DFT results

Q: What does harmonic transition-state theory on optB88-vdW//rev-vdW-DF2 give for the reaction Rh(Me-amd)(CO)2* → Rh(CH3NC(CH3)NCH2)(CO)2* + H* on Rh(111) precovered with 6.4 CH3 per nm² (1.57 nm² cell, Me-amd: N,N'-dimethylacetamidinate) (remark: the same calculation in rev-vdW-DF2 missed its lab check on clean surfaces' barriers; may be too fast, as any rise to the separated fragments isn't counted)?
A: The log10 of the forward rate constant in s⁻¹ (200 °C) is 4.5, the log10 of the forward rate constant in s⁻¹ (300 °C) is 6.0 and the log10 of the forward rate constant in s⁻¹ (400 °C) is 7.0.

Q: What does harmonic transition-state theory on optB88-vdW//rev-vdW-DF2 give for the reaction Ir(C2H4)2(Cp)* → Ir(cyclo[CCHCHCHCH])(C2H4)2* + H* on Ir(111) precovered with 5.6 NH per nm² (1.61 nm² cell) (remark: the same calculation in rev-vdW-DF2 missed its lab check on clean surfaces' barriers; the layer rearranges into a lower form than its reference; counts from the reactant's rearranged layer; the search may have missed a lower arrangement of the layer; may be too fast, as any rise to the separated fragments isn't counted)?
A: The log10 of the forward rate constant in s⁻¹ (200 °C) is 5.7, the log10 of the forward rate constant in s⁻¹ (300 °C) is 6.9 and the log10 of the forward rate constant in s⁻¹ (400 °C) is 7.7.

Q: What does harmonic transition-state theory on r²SCAN+rVV10//rev-vdW-DF2 give for the reaction Ru(cymene)(tmm)* → Ru(cyclo[C(C(CH3)2)CHCHC(CH3)CHCH])(tmm)* + H* on Ru(0001) precovered with 3.8 NH per nm² (1.59 nm² cell, cymene: p-cymene, tmm: trimethylenemethane) (remark: the same calculation in rev-vdW-DF2 missed its lab check on clean surfaces' barriers; may be too fast, as any rise to the separated fragments isn't counted)?
A: The log10 of the forward rate constant in s⁻¹ (200 °C) is 10.2, the log10 of the forward rate constant in s⁻¹ (300 °C) is 10.8 and the log10 of the forward rate constant in s⁻¹ (400 °C) is 11.1.

Q: What does harmonic transition-state theory on r²SCAN+rVV10//rev-vdW-DF2 give for the reaction MoCl5* + SiCl3* → MoCl4* + SiCl4* on Mo/Si-terminated tetragonal MoSi2(110) (remark: the same calculation in rev-vdW-DF2 missed its lab check on barriers)?
A: The log10 of the forward rate constant in s⁻¹ (200 °C, per site at unit coverages) is 4.8, the log10 of the forward rate constant in s⁻¹ (300 °C, per site at unit coverages) is 6.2, the log10 of the forward rate constant in s⁻¹ (400 °C, per site at unit coverages) is 7.3 and the log10 of the backward rate constant in s⁻¹ (300 °C, per site at unit coverages) is 4.9.